Computed values

Compound & Space group & System & Method & Shear elastic modulus [GPa] & Modulus of elasticity [GPa] & experimental value \\
\hline
NiTbH3 & No. 63 & - & PBE & 52 & 132 & - \\
VHfN & No. 129 & - & r²SCAN & 157.3 & 389 & - \\
RuHoB2 & No. 62 & - & PBE & 111 & 279 & - \\
MnW8Nb & No. 160 & spin polarization neglected & r²SCAN & 141 & 366 & - \\
MoTa3N4 & No. 187 & - & PBE & 205.2 & 512 & - \\
GaMnCu2 & No. 225 & - & r²SCAN & 38 & 105 & - \\
CuLuGe & No. 186 & - & r²SCAN & 69 & 169 & - \\
La5HgN2 & Cmmm & - & r²SCAN & 32 & 83 & - \\
RhMoSi & No. 62 & spin polarization neglected & r²SCAN & 96 & 256 & - \\
PbNi2Gd2 & No. 127 & - & r²SCAN & 34 & 89 & - \\
elpasolite cesium sodium yttrium fluoride & - & - & r²SCAN & 21 & 53 & - \\
GdPt2Sn & P63/mmc & - & r²SCAN & 51 & 137 & - \\
CuLaBaTe3 & No. 63 & - & r²SCAN+rVV10 & 13 & 35 & - \\
orthorhombic tungsten monoboride & - & - & r²SCAN & 209 & 525 & Young's modulus = 608 GPa (β, orthorhombic Bf CrB-type) \\
Be2NiCo2 & No. 139 & - & r²SCAN & 112.4 & 280 & - \\
Os2ReB & No. 156 & spin polarization neglected & r²SCAN & 244 & 607 & - \\